bare Cu(111) surface, surface Cu atom (bonded to 9 Cu, and to C of the adsorbate; 0.1 Å above the adsorbate-free surface's top heavy atom) beside intact adsorbed CF3, θ = 1.14 nm⁻² by r²SCAN ΔSCF on r²SCAN+rVV10 geometries (remark: its lab check passed, but had no case like this) => BE(Cu 2p3/2) relative to the Fermi edge with single-line experimental calibration 932.95 eV, XPS chemical shift of Cu 2p3/2 from the substrate component 0.15 eV, initial-state part of BE(Cu 2p3/2) − BE(substrate Cu 2p3/2) 0.46 eV, final-state (screening) contribution to the Cu 2p3/2 binding energy shift from the substrate line -0.31 eV